1. monoclinic P21/c phase of ZrO2 with 3.12% of the O atoms removed for charge compensation and 12.5% of the cations replaced by La, layer by layer, in adjacent cation planes normal to the b axis of the ferroelectric phase, relaxed lattice, Zr28La4O62 simulation cell: r2SCAN+rVV10 (remark: not checked against measurements) orientationally averaged ε∞ 4.81
2. tetragonal (P42/nmc) ZrO2 with Si on 6.25% of the cation sites, with the dopants filling adjacent cation planes in turn, normal to the polar phase's c axis, stress-free, Zr30Si2O64 cell: r2SCAN meta-GGA (remark: not checked against measurements) orientationally averaged ε∞ 4.96
3. polar orthorhombic (Pca21) ZrO2 with Al on 12.5% of the cation sites, Si on 6.25% of the cation sites and compensating vacancies on 3.12% of the O sites, stress-free, one quasi-random Zr26Al4Si2O62 cell: r2SCAN+rVV10 (remark: not checked against measurements; the polar phase is strongly distorted; the cell is held, and may deform if free) orientationally averaged ε∞ 4.69
4. monoclinic (P21/c) Hf0.5Zr0.5O2 with Sc on 6.25% of the cation sites and F on 3.12% of the anion sites, stress-free, one quasi-random Hf15Zr15Sc2O62F2 cell: DFT-LDA (remark: not checked against measurements) orientationally averaged ε∞ 5.05
5. P21/c monoclinic phase of HfO2 with La dopants on 6.25% of cation sites and Ta co-dopants on 6.25%, zero stress, one Hf28La2Ta2O64 special quasirandom structure (SQS): DFT (PBEsol) (remark: not checked against measurements) orientationally averaged ε∞ 5.02
6. tetragonal (P42/nmc) Hf0.75Zr0.25O2 with Sc on 6.25% of the cation sites and compensating vacancies on 1.56% of the O sites, stress-free, one quasi-random Hf23Zr7Sc2O63 cell: r2SCAN+rVV10 (remark: not checked against measurements) orientationally averaged ε∞ 4.82
7. polar orthorhombic ZrO2 with Ce substituting for 3.12% of the cations, zero stress, one Zr31CeO64 special quasirandom structure (SQS): HSE06 hybrid DFT (remark: not checked against measurements) orientationally averaged ε∞ 4.72
8. P21/c HfO2 doped with 50% Zr on cation sites, the dopants filling adjacent cation planes in turn perpendicular to the b axis of the polar phase, relaxed lattice, Hf16Zr16O64 simulation cell: r2SCAN meta-GGA (remark: not checked against measurements) orientationally averaged ε∞ 4.70